RPBE ΔSCF on r2SCAN+rVV10 geometries gives a surface Ir atom (bonded to 9 Ir, and to Cl and Hf of the adsorbate; 0.1 Å above the adsorbate-free surface's top heavy atom) beside intact adsorbed HfCl4 on pristine Ir(111) (at a coverage of 0.98/nm²) (remark: its lab check passed, but had no case like this) an Ir 4f7/2 binding energy (referenced to the Fermi level, calibrated to one measured line) of 60.51 eV and a ΔBE(Ir 4f7/2) vs. the substrate peak of -0.29 eV.